First-principles data

We ran MACE-MPA-0 (machine-learned potential) on tetragonal MgCo2Sn (#123) and found that its lowest zone-center optical phonon frequency (negative if imaginary) is 122.8 cm-1.
When tetragonal Pb3HgSe4 (#123) is calculated with PBEsol, the N(E) within ~0.2 eV of E_F is 0.170 states/eV per atom.
We ran r²SCAN+D3(BJ) on triclinic C18H12As4 (#2) (remark: doubtful: the cells may differ in a second way, such as a distortion that only some of them made, so their differences needn't come from the stated change) and found that its m_h* (harmonic average over directions) is 0.781 m_e.
When orthorhombic Zr2MnIr2NiAl2 (#42) is calculated with MACE-MPA-0 (machine-learned potential), the incompressibility is 157 GPa.